{"formula": "wolframite-type MoNiO₄", "xc": "Meep, on r2SCAN+U with the gap of HSE06", "extinction ratio of the wire-grid polariser at a wavelength of 193 nm [dB]": 25.2, "wire-grid transmittance T at λ = 193 nm [%]": 28}
{"formula": "Mg₈N₁₆Sn₇Ti", "sg": "P1", "xc": "r²SCAN", "cell volume per atom [Å^3/atom]": 14}
{"formula": "Ho₃S₄", "sg": "I4̄3d", "xc": "r²SCAN", "cell volume per atom [Å^3/atom]": 20}
{"formula": "Ru3Sn4Sb3", "sg": "Im-3m", "xc": "r2SCAN+rVV10", "heat of formation [eV per atom]": -0.2}
{"formula": "O₁₃Sn₃Ta₄", "sg": "R3", "xc": "r²SCAN", "crystal density [g/cm^3]": 7.18, "cohesive energy [eV per atom]": 6.50}
{"formula": "MoSi₂", "sg": "Fddd", "experiment": "MoSi2 (C11b, I4/mmm): density 6.3 g/cm³", "xc": "r²SCAN", "crystal density [g/cm^3]": 6.33, "E_compound − E_competing phases [meV/atom]": 87, "cohesive energy [eV per atom]": 5.37, "density of states at the Fermi level [per eV per atom]": 0.11}
{"formula": "La₃O₆Ti", "sg": "Cmc2₁", "xc": "r2SCAN+U", "crystal density [g/cm^3]": 5.76, "E_compound − E_competing phases [meV/atom]": 75}
{"formula": "Bi₄CsHf₃Sb", "sg": "P6/mmm", "case": "spin-orbit: if heavy", "xc": "the bands' velocities (r2SCAN, with PBEsol's spin-orbit correction)", "plasma frequency (r2SCAN, with any SOC correction) [eV]": 3.35}
{"formula": "Fe₂O₄Sr", "sg": "Pnma", "xc": "HSE06", "theoretical energy gap [eV]": 2.9}
{"formula": "B₂NiW (013) surface", "sg": "Pmma", "case": "spin polarization neglected", "xc": "r²SCAN", "E_surf [J m⁻²]": 2.6}
{"formula": "CoCuHf₂Sn₂", "sg": "I4̄2d", "case": "temperature: 300", "xc": "Boltzmann equation in r2SCAN", "average lattice thermal conductivity at 300 K (r2SCAN) [W/m·K]": 12.0, "r2SCAN BTE phonon thermal conductivity κph in the direction of poorest heat conduction at 300 K [W/m·K]": 11.95, "κph anisotropy ratio (max/min, 300 K, r2SCAN-BTE)": 1.01, "average phonon linewidth-to-frequency ratio at 300 K from the Boltzmann transport equation with r2SCAN [%]": 0.57, "off-diagonal fraction κOD/κL at 300 K (BTE, r2SCAN) [%]": 2.33}
{"formula": "rock salt PbPo (100) surface", "xc": "r2SCAN+rVV10", "E_surf [J m⁻²]": 0.3}